Q: What does r²SCAN give for 1T-MnS2 (P-3m1) (remark: the magnetic order is undecided)?
A: The magnetic moment is 1.0 μB/atom.

Q: What does GGA-PBE give for beryllium boride (Be2B3) (I-4)?
A: The shear modulus μ is 198 GPa and the Young's modulus is 449 GPa.

Q: What does r²SCAN give for sodium silicide (NaSi6) (Cmcm)?
A: The enthalpy of formation is 0.0 eV per atom.

Task: estimate the DD-r²SCANH with spin-orbit coupling result for lutetium actinium oxide (LuAcO3) (I4/mcm).
Answer: calculated E_gap 5.4 eV

Q: What does HSE06 give for baddeleyite-type NbON (P21/c)?
A: The magnetic moment is 0.0 μB/atom.

Task: estimate the r²SCAN+rVV10 result for cesium copper cobalt sulfide (CsCuCoS2) (I-4m2).
Answer: largest atomic magnetic moment 2.16 μB, magnetisation μ0M 0.00 T and ferromagnetic stabilization energy relative to the lowest competing magnetic order -103 meV per magnetic atom

Q: What does r²SCAN+rVV10 with independent particles and HSE06's gap, at long wavelengths give for Zr2IBr3 (P3m1) (gap: HSE06, wavelength: 589, thickness: 500)?
A: The static refractive index in the independent-particle approximation is 3.11 and the long-wavelength birefringence in the independent-particle approximation is 0.963.

Task: estimate the r²SCAN result for gallium chromium rhenium oxide (Ga2CrReO8) (Cmmm) (remark: the magnetic order is undecided).
Answer: largest atomic magnetic moment 2.31 μB, magnetisation μ0M 0.00 T and ferromagnetic stabilization energy relative to the lowest competing magnetic order -2.1 meV per magnetic atom

Task: estimate the GGA-PBE result for intermetallic Co5Pt (P-62m).
Answer: crystal density 11.51 g/cm^3, formation energy with respect to competing phases 23 meV per atom, cohesive energy 5.15 eV per atom and DOS(EF) 0.87 per eV per atom

Q: What does r²SCAN give for NaRhSn (P4/nmm)?
A: The calculated E_gap is 0.0 eV.

Q: What does PBEsol, Reuss's bound at 300 K give for gadolinium chromium boride (GdCrB4) (Cmmm)?
A: The PBEsol-calculated K_Reuss at room temperature is 207.8 GPa.

Q: What does r²SCAN give for potassium beryllium arsenide (KBeAs) (P4/nmm)?
A: The crystal density is 3.19 g/cm^3, the formation energy with respect to competing phases is 89 meV per atom and the cohesive energy is 2.98 eV per atom.